DFT results

trigonal Mg3Zn3S4Te2 (space group #156), Br dopant on a S site (BrS) (site 2 of 4), 1 out of 12 by HSE06 hybrid DFT (remark: doubtful: it includes the strain energy of another functional's geometry) → substitution energy 1.35 eV
orthorhombic TiMo (space group #59), (010) slab, t_film = 14.1 Å by HSEsol → calculated band gap 0.00 eV
tetragonal VCo4Al5 (space group #123), neutral Al antisite on the Co site (Al_Co) (site 1 of 2), supercell of 40 atoms by DFT (PBEsol) → density of states N(E) averaged over approximately EF ± 0.4 eV 0.529 states/eV per atom
Al6C3N2 (space group R-3m), Ir substituting for Al (next to 1 N), 1 in 24 by MACE-MPA-0+D3(BJ) (machine-learned potential) → substitution energy 2.71 eV